interstitial H near the interface of amorphous SiO2 on amorphous InGaZnO4, 4.1 Å into the amorphous SiO2 from interface 2, bonded to 1 O at charge +1, bonded to 1 Si at charge -1
functional: HSE06
remark: one site in one model; not converged with the cell's size; this method missed its lab check
disproportionation energy U_eff for 2 D^q → D^(q+1) + D^(q−1), q = 0: -2.28 eV

near-interface carbon interstitial in SiO$_{2}$/4H-SiC(1-100), 5.7 Å into the amorphous SiO2 from interface 1, bonded to 1 O + 1 Si at charge +2, bonded to 1 O + 2 Si at charge -2
functional: HSE06
remark: one site in one model; includes a wider rearrangement of the stack; the defect moves or rebonds away from this site; this method missed its lab check
disproportionation energy U_eff for 2 D^q → D^(q+1) + D^(q−1), q = -1: 0.95 eV

Ge vacancy near the interface of pseudomorphic Si$_{0.75}$Ge$_{0.25}$ on Si(001), 0.7 Å into the Si0.75Ge0.25 from interface 1, at a site bonded to 4 Si
functional: TASK
remark: one site in one model; a nearby site is lower; a lower state of another sort isn't counted; the same calculation in HSE06 missed its lab check
disproportionation energy U_eff for 2 D^q → D^(q+1) + D^(q−1), q = +1: 0.01 eV

O vacancy near the interface of SiO$_{2}$ on Si-strained Si$_{0.75}$Ge$_{0.25}$(001), 4.5 Å into the amorphous SiO2 from interface 2, at a site bonded to 2 Si
functional: TASK
remark: one site in one model; not converged with the cell's size; the same calculation in HSE06 missed its lab check
disproportionation energy U_eff for 2 D^q → D^(q+1) + D^(q−1), q = +1: -2.20 eV

interstitial O$_{2}$ in an amorphous In–Ga–Zn oxide with atomic ratio In:Ga:Zn = 3:2:1, at a site beside a void where it rests at charge 0 as a triplet O2 molecule, with O bonded to no metal, and O bonded to no metal
functional: r2SCAN
remark: a learned potential made the glass; not checked against measurements, and a related check on crystals missed; one site in one model
effective U parameter (correlation energy): 0.56 eV

O interstitial in amorphous In-Ga-Zn-O (In:Ga:Zn = 2:1:2), at a site where it rests at charge 0 as a peroxide ion, with O bonded to Zn at 1.99 Å, Zn at 2.05 Å, and O bonded to Ga at 2.10 Å, In at 2.24 Å, Zn at 2.25 Å
functional: r2SCAN
remark: a learned potential made the glass; not checked against measurements, and a related check on crystals missed; a single hole may be bound too weakly; one site in one model
effective U parameter (correlation energy): -0.13 eV

interstitial H near the interface of SiO2 on Si(110), 1.5 Å into the Si from interface 1, bonded to 2 Si at charge +1, bonded to 1 Si at charge -1
functional: HISS
remark: one site in one model; its depth differs with its charge; the same calculation in HSE06 missed its lab check
disproportionation energy U_eff for 2 D^q → D^(q+1) + D^(q−1), q = 0: -0.46 eV

O interstitial in amorphous In-Ga-Zn-O (In:Ga:Zn = 1:3:6), at a site where it rests at charge 0 as a peroxide ion, with O bonded to Zn at 1.92 Å, Zn at 1.95 Å, Zn at 2.24 Å, and O bonded to Zn at 1.98 Å, Zn at 2.10 Å
functional: DD-PBE0
remark: a learned potential made the glass; not checked against measurements, and a related check on crystals missed; a single hole may be bound too weakly; one site in one model; includes a lasting rearrangement of the glass
effective U parameter (correlation energy): -1.01 eV